First-principles data

| Formula | Symmetry | System | Method | Result | experiment |
|---|---|---|---|---|---|
| CuZn₂AlTe₄ | I4̄2m | temperature: 300, mass of: Cu, mass: 107.9 | Boltzmann equation in r2SCAN+rVV10, with Cu's mass set to 107.9 | mean lattice thermal conductivity at 300 K by the Boltzmann equation in r2SCAN, with one element's mass changed 9.05 W/(m K); lattice thermal conductivity in its best direction at 300 K by the Boltzmann equation in r2SCAN, with one element's mass changed 9.14 W/(m K); lattice thermal conductivity in its worst direction at 300 K by the Boltzmann equation in r2SCAN, with one element's mass changed 9.00 W/(m K); ratio of the best direction's lattice thermal conductivity to the worst's at 300 K by the Boltzmann equation in r2SCAN, with one element's mass changed 1.01; mean lattice thermal conductivity with one isotope of each element at 300 K by the Boltzmann equation in r2SCAN, with one element's mass changed 9.23 W/(m K); mean width of the phonons, as a share of their frequency, at 300 K by the Boltzmann equation in r2SCAN, with one element's mass changed 1.06 % | - |
| MgBeGe₂P₄ | I4̄ | - | HSE06 hybrid DFT | net moment 0.00 μB per atom | - |
| O3-NaScO₂ | R3̄m | wavelength: 589 | HSE06 with independent particles | absorption coefficient at 589 nm on HSE06's bands 0 per μm; electronic permittivity by independent particles on HSE06's bands 3.27; Abbe number on HSE06's bands 42.2 | - |
| alpha-zinc pyrovanadate | - | - | perturbation theory (r2SCAN) | electronic permittivity, as AMSET was given it 4.1 | - |
| BaSr₂Y₂Cu₂PtO₁₀ | Cm | - | r2SCAN+U | net moment 0.00 μB per atom | - |
| Ca₅In₂Sb₆ | Pbam | - | HSE06 hybrid DFT | calculated least direct gap 0.64 eV | optical gap = 0.64 eV (Ca5Ga2As6 type, optical absorption) |
| Mo₃Ni | Pm3̄n | - | r2SCAN meta-GGA | volume 14.3 Å³ per atom | - |
| ordered BeTe₀.₇₅Se₀.₂₅ | P4̄m2 | - | r2SCAN meta-GGA | energy of formation -0.56 eV per atom | - |